Calculated properties

## a free-standing (001) film of 8 cation layers cut from monoclinic (P21/c) HfO2, bare
LDA on r2SCAN+rVV10 geometries results
remark: not checked against measurements
surface energy (mean of both faces): 1.99 J/m²
energy relative to the bulk monoclinic (P21/c) phase: 408.4 meV per cation
magnitude of the difference between its faces' vacuum levels: 0.01 eV

## OH adsorbed on Co/Si-terminated CoSi2(110)
rev-vdW-DF2 results
remark: this method missed its lab check
formation energy (against H2O(g) and H2(g)): -1.02 eV

## amorphous SiO2 with 4.1 OH per nm², reaction O-H* + Hf(NMe2)4 → O-Hf(NMe2)3* + HNMe2 (Hf(NMe2)4 = tetrakis(dimethylamido)hafnium) at a full inhibitor layer of benzotriazole (bound by benzotriazole + OH* → C6H4N3* + H2O; 2.1 per nm²), 1.45 nm² cell
optB88-vdW//r2SCAN+rVV10 results
remark: not checked against measurements; one patch of a glass that a learned potential made; the slab has a lower form
transition-state energy (relative to the separated reactants): -0.62 eV
activation barrier (from the adsorbed state): 0.61 eV
reaction energy (from the separated reactants to the adsorbed products): -2.29 eV
reaction energy (from the separated reactants to the separated products): -1.56 eV

## gas-phase reaction SiCl2I2 → SiCl2I + I
a collision-limit estimate on CCSD(T)//PBE0-D3(BJ) with Lindemann falloff results
remark: not checked against measurements
log10 of an upper bound on the rate constant in s⁻¹ (300 °C, in 100 Pa of N2): -10.8

## F₂ adsorbed on 4H-SiC(0001) with monolayer H termination of the top Si atoms, coverage 1.02 per nm², reacted: split into F (on Si) and HF (with H from the surface, unbound), 1 F-F bond opened
rev-vdW-DF2//r2SCAN+rVV10 results
remark: not checked against measurements; other products may be lower
reactive adsorption energy from the gas (negative if exothermic): -6.93 eV

## the Σ17 (530)[001] symmetric tilt grain boundary in fcc Cu
RPBE results
remark: not checked against measurements
work of separation: 2.05 J/m²

## dissociation of Fe(CO)₃(N₂)⁺ into Fe(CO)₃ and N₂⁺ in the gas phase
ωB97M-V//ωB97X-D3(BJ) results
remark: not checked against measurements; far from the other functionals; a ground state's spin is unsure
dissociation energy at 0 K: 10.00 eV

## Ti(NH₂)I₃(a) → Ti(NH₂)I₂(a) + I(a) on TiN(100)-N/Ti
harmonic transition-state theory on RPBE//rev-vdW-DF2 results
remark: no saddle was found on the path
log10 of the forward rate constant in s⁻¹ (200 °C): 8.2
log10 of the forward rate constant in s⁻¹ (300 °C): 9.2
log10 of the forward rate constant in s⁻¹ (400 °C): 10.0
log10 of the backward rate constant in s⁻¹ (300 °C, per site at unit coverages): 11.6

## gas-phase dissociative electron attachment e⁻ + Hf(CH2Ph)Cl3 → HfCl3 + CH2Ph⁻
r2SCAN-D4//ωB97X-D3(BJ) results
remark: not checked against measurements
thermochemical threshold energy at 0 K: 2.01 eV

## Rh + Te system (two neutral atoms in free space), zero of energy at infinitely separated atoms, lowest electronic state obtained
scalar-relativistic PBE0 results
remark: not checked against measurements
interaction energy (0.35 Å apart): 8872.4 eV
interaction energy (0.4 Å apart): 6124.2 eV
interaction energy (0.45 Å apart): 4426.6 eV
interaction energy (0.5 Å apart): 3295.8 eV
interaction energy (0.6 Å apart): 1878.2 eV
interaction energy (0.7 Å apart): 1079.7 eV

## single N-for-O substitution in an amorphous oxide with cation composition In:Ga:Zn = 2:1:2, parent site O, CN = 4: Zn (2.01 Å), In (2.08, 2.19, 2.24 Å)
DD-PBE0 results
remark: a learned potential made the glass; not checked against measurements, and a related check on crystals missed; a single hole may be bound too weakly; one site in one model
effective correlation energy U: -0.79 eV

## orthorhombic lutetium monosilicide (LuSi) in Cmcm, no. 63, crystal structure from r2SCAN, cell edges c, a, b in order of increasing length
r2SCAN + SOC results
ballistic conductance per area (across the (001) plane): 0.765 ×10¹⁵ S/m²
ballistic conductance per area (across the (100) plane): 0.230 ×10¹⁵ S/m²
ballistic conductance per area (across the (010) plane): 0.303 ×10¹⁵ S/m²
ballistic conductance per area (across the (110) plane): 0.246 ×10¹⁵ S/m²
ballistic conductance per area (across the (101) plane): 0.591 ×10¹⁵ S/m²
ballistic conductance per area (across the (011) plane): 0.723 ×10¹⁵ S/m²